Hf3Nb3Sn2 (space group R-3) (2 + 2 superlattice) was studied in DFT-PBEsol, where its formation energy per atom equals -0.25 eV atom⁻¹.
Ti<sub>3</sub>Nb (space group Pmmn) was studied in DFT-PBEsol, where its formation energy per atom equals 0.06 eV atom⁻¹.
Within DFT (r2SCAN), Sc2AlGaN4 (space group Pm) (3 + 3 superlattice) is found to have a formation energy per atom of -1.50 eV atom⁻¹.
ZnSnGePBi (space group P1) was studied in DFT-PBEsol, where its formation energy per atom equals 0.10 eV atom⁻¹.